r2SCAN gives WInO4 (Cmmm) (+2% uniaxial strain along [010]) a longest center-to-vertex distance in the W coordination polyhedron of 2.041 Å and a mean transverse strain ε_trans of -0.406 %.

HSE06 gives wolframite-type WMgO4 ((001) plane strained biaxially by -0.5%) a longest center-to-vertex distance in the W coordination polyhedron of 2.120 Å and an out-of-plane strain ε⊥ for the (001) orientation of 0.341 %.

r2SCAN gives orthorhombic Al10Pt2WMoNb2 (Fmm2, orthorhombic) a longest center-to-vertex distance in the W coordination polyhedron of 2.931 Å.

r²SCAN+D3(BJ) predicts that W2VS3Se3 (Cm) (-3% biaxial strain in the (100) plane) has a longest center-to-vertex distance in the W coordination polyhedron of 2.547 Å and an out-of-plane strain ε⊥ for the (100) orientation of 2.197 %.

r2SCAN gives orthorhombic W2NbTa (Pmmm, orthorhombic) ((001) plane strained biaxially by +1.5%) a longest center-to-vertex distance in the W coordination polyhedron of 2.831 Å and an out-of-plane strain ε⊥ for the (001) orientation of -1.862 %.

r2SCAN predicts that Nb2WMo4 (Fmm2) (at 4 GPa) has a longest center-to-vertex distance in the W coordination polyhedron of 3.219 Å and a ΔV/V of -1.541 %.

rev-vdW-DF2 gives monoclinic InWOBr4 (C2/m, monoclinic) ((100) plane strained biaxially by -3%) a longest center-to-vertex distance in the W coordination polyhedron of 1.847 Å and an out-of-plane strain ε⊥ for the (100) orientation of 2.106 %.

r2SCAN predicts that monoclinic WNbCN (Pm, monoclinic) ((001) plane strained biaxially by -0.5%) has a longest center-to-vertex distance in the W coordination polyhedron of 2.103 Å and an out-of-plane strain ε⊥ for the (001) orientation of 0.384 %.